Calculated properties

[SevenNet-l3i5 (machine-learned potential)] trigonal Cu2LiP2Yb in P-3m1, no. 164, neutral Yb vacancy (V_Yb), 24-atom cell, chemical potentials of the pure elements: formation energy = 4.37 eV
[r²SCAN] InGa4Al3Sb8 in R3m, Cd substituting for Ga (site 4 of 4), 1 in 16: substitution energy = 0.69 eV
[r²SCAN] tetragonal LaNi4Zn2 in I4/mmm, no. 139, neutral La on the Zn site (La_Zn), periodic cell with 28 atoms: density of states within about 0.4 eV of the Fermi level = 0.755 states/eV per atom
[LDA] La6In2CO in Fm-3m, Zn substituting for In, 1 in 8: density of states within about 0.4 eV of the Fermi level = 0.603 states/eV per atom
[PBEsol] hexagonal lanthanum fluoride sulfide(11-20) in P-6m2, no. 187, 12.3 Å thick film: surface energy = 0.89 J/m2
[HSE06] tetragonal Ge2RuZr2 in P4/mbm, no. 127: density of states within about 0.2 eV of the Fermi level = 0.248 states/eV per atom
[r²SCAN] cubic AsNiZn in F-43m, no. 216, substitutional Al impurity at the Zn site (Al_Zn), 1/8 substitution: density of states within about 0.4 eV of the Fermi level = 0.396 states/eV per atom
[HISS+SOC] perovskite SrHfS3 in Pnma, (100) surface, 10.6 Å film: ionization potential = 7.05 eV
[r²SCAN+rVV10] Bi2OS2 in C2/m (remark: doubtful): hole mass (harmonic mean over directions) = 0.860 m_e
[HSE06] monoclinic AgAuLa6 in C2/m, no. 12, substitutional Cu impurity at the Ag site (Cu_Ag), 1/4 substitution: substitution energy = 0.14 eV
[LDA] Cs2NiP2S6 in P21/c, Rb substituting for Cs, 1 in 8: net spin moment of the cell = 8 μB, largest spin moment on one atom = 1.198 μB
[r²SCAN] LaPt4Ag in F-43m, Pd substituting for Pt, 1 in 16: substitution energy = 0.30 eV
[SevenNet-l3i5 (machine-learned potential)] orthorhombic Ni3Sr2(110) in Cmce, no. 64, 4.5 Å thick film: surface energy = 0.37 J/m2
[LDA] ZnTa2N4 in Fd-3m: calculated widest gap near the Fermi level = 0.215 eV, calculated gap between filled and empty levels = 0.215 eV
[PBEsol] orthorhombic IrLa3O7 in Cmcm, no. 63: density of states within about 0.4 eV of the Fermi level = 0.404 states/eV per atom, shear modulus (Hill average) = 59.56 GPa, Young's modulus (Hill average) = 154.4 GPa, largest spin moment on one atom = 0.838 μB, Poisson's ratio (Hill average) = 0.296, longitudinal speed of sound in a polycrystal = 5.175 km/s
[PBEsol] monoclinic Co5Pt2(001) in C2/m, no. 12, 17.1 Å thick film: mean distance to the nearest neighbour = 2.469 Å, distance between the film's outermost nuclei = 15.76 Å, shortest distance between two atoms = 2.350 Å
[PBEsol] tetragonal CdSe5Sn4(110) in I4/mmm, no. 139, 11.8 Å thick film: density of states within about 0.2 eV of the Fermi level = 0.024 states/eV per atom
[SG4] monoclinic ClF2GeRb(010) in P2_1/m, no. 11, 12.0 Å thick film: ionization potential = 5.79 eV
[PBEsol] orthorhombic AlPdPt2 in Fmmm, no. 69, substitutional Ge impurity at the Al site (Ge_Al), 1/8 substitution: substitution energy = 1.11 eV
[r²SCAN] Cd2Sn2PSb3 in C2: calculated gap between filled and empty levels = 0.029 eV
[rVV10] cubic CoGa3Sc in Pm-3m, no. 221, substitutional Si impurity at the Ga site (Si_Ga) (14-fold site), 1/18 substitution: density of states within about 0.4 eV of the Fermi level = 0.502 states/eV per atom
[SevenNet-l3i5 (machine-learned potential)] tetragonal silver gallium oxide in I-42d, no. 122: shear modulus (Hill average) = 12.10 GPa, Young's modulus (Hill average) = 34.95 GPa, elastic constant C11 = 127.4 GPa, elastic constant C12 = 113.7 GPa, elastic constant C13 = 92.35 GPa, elastic constant C33 = 105.2 GPa
[SG4] rhombohedral ordered Cd0.8Hg0.2Se0.4Te0.6(010) in R3m, no. 160, 9.0 Å thick film: ionization potential = 5.22 eV
[PBEsol] Li2Cu2TiS4 in I-42m: lowest optical phonon at the zone centre (negative if imaginary) = 86.91 cm⁻¹